[PBEsol+SOC] Y2MnS4 (I41/amd), Zr substituting for Y, 1 in 8 (remark: doubtful: the moment doesn't fit the electron count, so bands are partly filled on this k-mesh): net magnetic moment of the simulation cell (spin only) = 19.19 μ_B, largest local spin magnetic moment μ_spin = 4.241 μ_B, maximum on-site orbital magnetic moment (absolute value) = 0.014 μ_B
[DFT (PBEsol)] Ba2MnO3 (C2/c), N substituting for O (site 2 of 4), 1 in 12 (remark: not the ground state): net magnetic moment of the simulation cell (spin only) = 19 μ_B, largest local spin magnetic moment μ_spin = 3.766 μ_B
[r2SCAN+rVV10] Ga2S2Te (I41md), Nb substituting for Ga, 1 in 16: net magnetic moment of the simulation cell (spin only) = 2 μ_B, largest local spin magnetic moment μ_spin = 1.224 μ_B
[r2SCAN meta-GGA] Al3In2P2As3 (Cm, #8), neutral Al-on-P antisite defect (Al_P) (next to 4 Al), 30-atom cell (remark: doubtful): net magnetic moment of the simulation cell (spin only) = 0.500 μ_B, largest local spin magnetic moment μ_spin = 0.073 μ_B
[r2SCAN meta-GGA] NiLi2O3 (C2/m, #12), Co substituting for Ni (Co_Ni), 1 in 12: net magnetic moment of the simulation cell (spin only) = 1 μ_B, largest local spin magnetic moment μ_spin = 0.822 μ_B
[r2SCAN meta-GGA] WSTe (P-6m2, #187), neutral H in an interstitial position (H_i), 24-atom cell (remark: doubtful: the moment doesn't fit the electron count, so bands are partly filled on this k-mesh): net magnetic moment of the simulation cell (spin only) = 0.625 μ_B, largest local spin magnetic moment μ_spin = 0.091 μ_B
[DFT-LDA] AgGa2S3I (Cm), N substituting for S (next to 2 Ag and 2 Ga), 1 in 15: net magnetic moment of the simulation cell (spin only) = 0.964 μ_B, largest local spin magnetic moment μ_spin = 0.356 μ_B
[r2SCAN+D3(BJ)-ATM] CdKCl3 (Imma, #74), O substituting for Cl (O_Cl) (4-fold site), 1 in 18: net magnetic moment of the simulation cell (spin only) = 1 μ_B, largest local spin magnetic moment μ_spin = 0.906 μ_B
[r2SCAN meta-GGA] TiZr3S8, neutral S vacancy defect (v_S) (next to 3 Zr) in a sheet, 36-atom cell (remark: doubtful: the moment doesn't fit the electron count, so bands are partly filled on this k-mesh): net magnetic moment of the simulation cell (spin only) = 1.5 μ_B, largest local spin magnetic moment μ_spin = 0.279 μ_B
[DFT (PBEsol)] monoclinic VInO4 (C2/m, #12), Zr substituting for vanadium (Zr_V) (site 1 of 2), 1 in 4 (remark: doubtful: it relaxed to a cell whose proportions differ from the given one's by over 8%): net magnetic moment of the simulation cell (spin only) = 1 μ_B, largest local spin magnetic moment μ_spin = 0.348 μ_B
[PBEsol+D3(BJ)] CdCs3Br5 (I4/mcm, #140), Al substituting for Cd (Al_Cd), 1 in 4: net magnetic moment of the simulation cell (spin only) = 0.956 μ_B, largest local spin magnetic moment μ_spin = 0.245 μ_B
[DFT (PBEsol)] karrooite (Ti2MgO5), Ca substituting for Ti (Ca_Ti), 1 in 12: net magnetic moment of the simulation cell (spin only) = 0.010 μ_B, largest local spin magnetic moment μ_spin = 0.376 μ_B
[r2SCAN+rVV10] CrSc2SbO8 (Cmmm, #65), Hf substituting for Sc (Hf_Sc), 1 in 8: net magnetic moment of the simulation cell (spin only) = 5 μ_B, largest local spin magnetic moment μ_spin = 1.425 μ_B
[M06-SX] AlRu2BiO6 (R3, #146), In substituting for Al (In_Al), 1 in 4: net magnetic moment of the simulation cell (spin only) = 8 μ_B, largest local spin magnetic moment μ_spin = 1.549 μ_B
[r2SCAN+rVV10] triclinic TaBiO4, Ir substituting for Ta (Ir_Ta) (site 1 of 2), 1 in 4: net magnetic moment of the simulation cell (spin only) = 2 μ_B, largest local spin magnetic moment μ_spin = 0.814 μ_B
[WC] Cu4Sc4PO7 (P-3m1, #164), far pair (remark: doubtful: the moment doesn't fit the electron count, so bands are partly filled on this k-mesh): net magnetic moment of the simulation cell (spin only) = 1.636 μ_B, largest local spin magnetic moment μ_spin = 0.423 μ_B